Computed values

Fe₂RuV (No. 123) | revTPSS (remark: doubtful) | average DOS within approximately ±0.2 eV of the Fermi level: 0.920 states/eV per atom | mean Fermi velocity ⟨vF⟩: 3.823 10⁵ m/s | DOS spin polarization near EF: -24.89 % | largest local spin magnetic moment μ_spin: 1.509 μB
Sn₂ZnRh₄Fe (No. 123) | rVV10 (remark: not the ground state) | average DOS within approximately ±0.2 eV of the Fermi level: 0.590 states/eV per atom | DOS spin polarization near EF: -54.65 % | Voigt–Reuss–Hill shear modulus: 57.19 GPa | Hill-averaged Young's modulus: 154.0 GPa | C11: 229.0 GPa | C12: 120.6 GPa